Calculated properties

Sr-doped m-Hf0.5Zr0.5O2 (P21/c), 3.12 cat% Sr, with 1.56% compensating O vacancies, lattice-matched to the polar phase's (001) plane under -2% biaxial strain, own minimum-energy orientation, cation disorder from a single Zr16Hf15SrO63 SQS
functional: r2SCAN+rVV10
monoclinic angle: 97.8 degrees
volume per cation site: 33.85 Å³
mean in-plane stress (positive if tensile): -9.4 GPa

Ti-substituted HfO2 (monoclinic, P21/c) with a Ti cation fraction of 9.38%, cell and ions relaxed to zero stress, single Hf29Ti3O64 SQS cell
functional: r2SCAN+rVV10
monoclinic angle: 99.3 degrees
volume per cation site: 33.82 Å³